First-principles data

Task: estimate the r2SCAN result for LaBiAl$_2$O$_6$ (lanthanum bismuth aluminum oxide) (Imm2).
Answer: energy separation ΔE to the next valence band 0.07 eV

Task: estimate the r2SCAN result for Ba6Si2O (P21/c).
Answer: energy separation ΔE to the next valence band 0.00 eV

Task: estimate the r2SCAN+rVV10 result for Sr$_2$YGaTe$_5$ (strontium yttrium gallium telluride) (Cmc2$_1$).
Answer: energy separation ΔE to the next valence band 0.00 eV

Task: estimate the r2SCAN+rVV10 result for LaHoH2I4 (P-6m2).
Answer: energy separation ΔE to the next valence band 0.52 eV